Computed values

r2SCAN+rVV10 run on rock-salt PbTe in Fm-3m, (100) surface, ending in PbTe over PbTe finished: outer atoms move out from slab middle (Pb) = -0.21 Å, outer atoms move out from slab middle (Te) = -0.01 Å
r2SCAN+rVV10 run on SrCl2·2H2O(100) surface in C2/c, top layer H, then Cl finished: cleavage energy = 39.0 meV/Å², filled surface states above valence top = 0.12 eV, empty surface states below conduction bottom = 0.35 eV, tensile surface stress averaged over directions = 0.4 N/m
r2SCAN with HSE06 band edges run on Sc2Se3O10 in P21/c, Cl-for-O substitution, site 4e at 0.23 0.53 0.48, in equilibrium with the phases into which the crystal would decompose finished: formation energy with Fermi level in mid gap = 2.44 eV
HSE run on β-Si3N4, Ti-for-Si substitution neighboring a Mg-for-Si substitution finished: binding energy (positive if they attract) (Mg_Si(0) + Ti_Si(0) → Mg_Si–Ti_Si(0)) = 0.63 eV, binding energy (positive if they attract) (Mg_Si(-1) + Ti_Si(0) → Mg_Si–Ti_Si(-1)) = 0.10 eV, binding energy (positive if they attract) (Mg_Si(-2) + Ti_Si(0) → Mg_Si–Ti_Si(-2)) = 0.18 eV
r²SCAN run on Al2Gd(110) surface in Fd-3m, top layer Al, then GdAl finished: work function = 4.3 eV
r2SCAN with HSE06 band edges run on Sc4SeS5 in C2/m, Zr on Sc's site, site 4i at 0.18 0 0.12, in the growth that favours it most (remark: Its formation energy is below zero at every Fermi level, so either the crystal takes up this defect in bulk, or a competing phase that would limit it isn't listed) finished: formation energy with Fermi level at valence band top (charge +1) = -1.72 eV, formation energy with Fermi level at valence band top (charge 0) = -0.74 eV
r2SCAN with HSE06 band edges run on InSeO4H in P-1, Cl-for-O substitution, site 2i at 0.35 0.88 0.31, in the growth that favours it most finished: formation energy with Fermi level at valence band top (charge +1) = -0.93 eV, formation energy with Fermi level at valence band top (charge 0) = 2.22 eV, formation energy with Fermi level at valence band top (charge -1) = 5.43 eV
r2SCAN+rVV10 with HSE06 band edges run on ordered MgSnAs1.5P0.5 in C2, Sn vacancy (remark: further charges may be stable) finished: zero phonon line (electron capture at charge +1) = 1.20 eV, relaxation energy (electron capture at charge +1) = 0.40 eV, emission peak if radiative (electron capture at charge +1) = 0.79 eV, emission width at 300 K (electron capture at charge +1) = 0.35 eV
DD-RSH-CAM run on SnHfSi2O7 in C2, O vacancy, site 4c at 0.14 0.19 0.26 finished: transition level above valence band (+2/0) = 2.67 eV, transition level below conduction band (+2/0) = 2.52 eV, transition level above valence band (0/-1) = 2.99 eV, transition level below conduction band (0/-1) = 2.20 eV, transition level above valence band (-1/-2) = 4.56 eV, transition level below conduction band (-1/-2) = 0.63 eV
r²SCAN run on HfPdF6(01-12) surface in R-3, top layer F, then 2 F finished: surface energy = 0.4 J/m²
r²SCAN run on Rh3YO6(001) surface in Cmmm, top layer Rh2O2, then YRhO4 finished: work function = 4.1 eV
r2SCAN with HSE06 band edges run on Y2ZnO4 in C2/m, Zn vacancy, in the growth that favours it most finished: formation energy with Fermi level at valence band top (charge +2) = 0.55 eV, formation energy with Fermi level at valence band top (charge +1) = 1.40 eV, formation energy with Fermi level at valence band top (charge -1) = 3.90 eV, formation energy with Fermi level at valence band top (charge -2) = 5.57 eV